First-principles data

Task: estimate the GGA-PBEsol result for fcc Al (ε_biax = -0.75% in the (001) plane) (remark: doubtful: the k-mesh, or the interpolation on it, may be too coarse).
Answer: energy relative to the unstrained cell 1.384 meV/atom and mean in-plane stress, positive in tension -1.640 GPa

Task: estimate the GGA-PBE result for antifluorite K2S (uniaxially strained by +2% along [111]).
Answer: energy relative to the unstrained cell 0.962 meV/atom and uniaxial stress, positive in tension 0.412 GPa

Task: estimate the PET-OMat-S (machine-learned potential) result for rock-salt NaCl [Fm-3m, #225] (uniaxially strained by +1.6% along [110]).
Answer: energy relative to the unstrained cell 0.626 meV/atom and uniaxial stress, positive in tension 0.530 GPa

Task: estimate the PET-OMat-S (machine-learned potential) result for 9R Li [R-3m] (+1.12% shear strain between [11-20] and [0001]).
Answer: energy relative to the unstrained cell 0.050 meV/atom and shear stress 0.044 GPa

Q: What does PBEsol+D3 give for MgCdS2 [P-4m2, #115] (+3% (001) biaxial strain, out-of-plane dimension fixed)?
A: The energy relative to the unstrained cell is 16.54 meV/atom and the mean in-plane stress, positive in tension is 3.670 GPa.

Q: What does PET-OMat-S (machine-learned potential) give for CaZn2P2 [P-3m1, #164] (uniaxially strained by -1% along [0001])?
A: The energy relative to the unstrained cell is 0.713 meV/atom and the uniaxial stress, positive in tension is -1.126 GPa.

Task: estimate the LDA result for CaF2 [Fm-3m] (+3% biaxial strain in the (001) plane).
Answer: energy relative to the unstrained cell 13.96 meV/atom and mean in-plane stress, positive in tension 5.565 GPa

Q: What does bond-order (force field) give for ZnTe [F-43m] (+3% uniaxial strain along [111], other dimensions held)?
A: The energy relative to the unstrained cell is 6.582 meV/atom and the uniaxial stress, positive in tension is 2.436 GPa.

Task: estimate the GFN1-xTB (tight binding) result for SiSn [P-6m2, #187] (ε_biax = -1.6% in the (0001) plane).
Answer: energy relative to the unstrained cell 4.414 meV/atom and mean in-plane stress, positive in tension -1.661 GPa

Task: estimate the GGA-PBE result for zinc-blende BP [F-43m, #216] (uniaxially strained by -2.4% along [111]).
Answer: energy relative to the unstrained cell 8.944 meV/atom and uniaxial stress, positive in tension -10.13 GPa

Task: estimate the PET-MAD-S 1.6 (machine-learned potential) result for Mg3ZnO4 [P4/mmm] (-2.4% biaxial strain in the (001) plane).
Answer: energy relative to the unstrained cell 12.31 meV/atom and mean in-plane stress, positive in tension -9.260 GPa

Q: What does PET-MAD-S 1.6 (machine-learned potential) give for 1T-PdTe2 (uniaxially strained by -3% along [11-20])?
A: The energy relative to the unstrained cell is 4.972 meV/atom and the uniaxial stress, positive in tension is -1.959 GPa.